DFT results

Sc3Co8Cu in R3m, no. 160
functional: r2SCAN + spin-orbit coupling
MAE density: 0.99 MJ/m³
MCA energy: 0.12 meV per magnetic atom
anisotropy field: 3.2 T
dimensionless magnetic hardness (κ): 1.43
theoretical (BH)_max: 121 kJ/m³

CoRh2Ga3 in P4/mmm
functional: r2SCAN + spin-orbit coupling
MAE density: 0.040 MJ/m³
MCA energy: 0.019 meV per magnetic atom

Fe2Rh in Cmmm, no. 65
functional: r2SCAN + spin-orbit coupling
MAE density: 0.55 MJ/m³
MCA energy: 0.066 meV per magnetic atom
anisotropy field: 0.65 T
dimensionless magnetic hardness (κ): 0.39
theoretical (BH)_max: 757 kJ/m³

MnFeCo2P2 in Pmc21, no. 26
functional: r2SCAN + spin-orbit coupling
MAE density: 0.40 MJ/m³
MCA energy: 0.055 meV per magnetic atom
anisotropy field: 1.1 T
dimensionless magnetic hardness (κ): 0.78
theoretical (BH)_max: 163 kJ/m³

VNi4Pt3 in I4/mmm, no. 139
functional: r2SCAN + spin-orbit coupling
MAE density: -0.53 MJ/m³
MCA energy: -0.33 meV per magnetic atom

WFe14Ge in Cmmm
functional: r2SCAN + spin-orbit coupling
MAE density: 0.21 MJ/m³
MCA energy: 0.018 meV per magnetic atom
anisotropy field: 0.26 T
dimensionless magnetic hardness (κ): 0.25
theoretical (BH)_max: 377 kJ/m³

Ti2Co3Si2 in R3m
functional: r2SCAN + spin-orbit coupling
MAE density: 0.068 MJ/m³
MCA energy: 0.037 meV per magnetic atom

MgMn2B6 in Immm, no. 71
functional: r2SCAN + spin-orbit coupling
MAE density: 0.24 MJ/m³
MCA energy: 0.061 meV per magnetic atom

WFe14Si in Cmmm, no. 65
functional: r2SCAN + spin-orbit coupling
MAE density: 0.48 MJ/m³
MCA energy: 0.040 meV per magnetic atom
anisotropy field: 0.57 T
dimensionless magnetic hardness (κ): 0.37
theoretical (BH)_max: 694 kJ/m³

SrNi2Rh3 in P6/mmm, no. 191
functional: r2SCAN + spin-orbit coupling
MAE density: -0.034 MJ/m³
MCA energy: -0.010 meV per magnetic atom

Ni6Pt5Cu in Immm, no. 71
functional: r2SCAN + spin-orbit coupling
MAE density: 0.59 MJ/m³
MCA energy: 0.095 meV per magnetic atom
anisotropy field: 2.8 T
dimensionless magnetic hardness (κ): 1.63
theoretical (BH)_max: 56 kJ/m³

GdO2 in C2/m, no. 12
functional: r2SCAN + spin-orbit coupling
MAE density: 0.30 MJ/m³
MCA energy: 0.075 meV per magnetic atom

Pd2PtAg in R-3m, no. 166
functional: r2SCAN + spin-orbit coupling
MAE density: -2.30 MJ/m³
MCA energy: -0.30 meV per magnetic atom

CrFeCo2 in Imm2, no. 44
functional: r2SCAN + spin-orbit coupling
MAE density: 0.68 MJ/m³
MCA energy: 0.049 meV per magnetic atom

Hf2Co2Pt in P4/mbm
functional: r2SCAN + spin-orbit coupling
MAE density: -1.67 MJ/m³
MCA energy: -0.40 meV per magnetic atom

Mn3FeAs4 in P2/m, no. 10
functional: r2SCAN + spin-orbit coupling
MAE density: 0.23 MJ/m³
MCA energy: 0.049 meV per magnetic atom
anisotropy field: 0.51 T
dimensionless magnetic hardness (κ): 0.47
theoretical (BH)_max: 259 kJ/m³

Ba3SrOs2O9 in P-3m1
functional: r2SCAN + spin-orbit coupling
MAE density: 4.53 MJ/m³
MCA energy: 3.1 meV per magnetic atom

ZrMn2Ga5 in I4/mmm, no. 139
functional: r2SCAN + spin-orbit coupling
MAE density: -0.36 MJ/m³
MCA energy: -0.14 meV per magnetic atom

FePd14Al in P4/mmm
functional: r2SCAN + spin-orbit coupling
MAE density: -0.36 MJ/m³
MCA energy: -0.53 meV per magnetic atom

Zr3Co2Zn in P4/mmm, no. 123
functional: r2SCAN + spin-orbit coupling
MAE density: 0.071 MJ/m³
MCA energy: 0.023 meV per magnetic atom

CoIr in P4/mmm, no. 123
functional: r2SCAN + spin-orbit coupling
MAE density: 9.83 MJ/m³
MCA energy: 1.5 meV per magnetic atom

Sc2CoPt in P4/mmm, no. 123
functional: r2SCAN + spin-orbit coupling
MAE density: 0.22 MJ/m³
MCA energy: 0.090 meV per magnetic atom

Ti3Mn2Au in P4/mmm, no. 123
functional: r2SCAN + spin-orbit coupling
MAE density: -1.32 MJ/m³
MCA energy: -0.38 meV per magnetic atom

NbVNi3 in Cmcm, no. 63
functional: r2SCAN + spin-orbit coupling
MAE density: 0.051 MJ/m³
MCA energy: 0.020 meV per magnetic atom